{"compound": "Y2Ni3Al5", "space_group": "No. 36", "method": "DFT (r2SCAN)", "E_f [eV per atom]": -0.58}
{"compound": "CsCuZn2Cl6", "space_group": "No. 15", "method": "hybrid DFT (HSE06)", "computed electronic band gap [eV]": 4.10}
{"compound": "Mn3Cr9S16", "space_group": "No. 160", "method": "hybrid DFT (HSE06)", "computed electronic band gap [eV]": 1.11}
{"compound": "FeNi2Al3", "space_group": "No. 123", "method": "DFT (r2SCAN)", "3d-projected electron count per Fe site in the occupied bands": 7.1, "centre of gravity of the occupied Fe 3d states with respect to the Fermi energy [eV]": -1.56, "3d-projected electron count per Ni site in the occupied bands": 9.0, "centre of gravity of the occupied Ni 3d states with respect to the Fermi energy [eV]": -2.43, "3p-projected electron count per Al site in the occupied bands": 2.4, "centre of gravity of the occupied Al 3p states with respect to the Fermi energy [eV]": -4.35}